(0001)-oriented YV$_{6}$Sn$_{6}$ surface (space group #191); the study of adsorption in the RPA (on RPBE's orbitals and structures); E$_{top}$ − E$_{other}$ for CO (RPA, most favorable other site): 0.49 eV